Computed values

Compound  Symmetry  System  Functional  Remark  ω_max(Γ) [cm^-1]
In5PAs2Sb2  Imm2  applied [100]–[001] shear of +1.2%  PET-MAD-S 1.6 (machine-learned potential)  without LO-TO splitting  304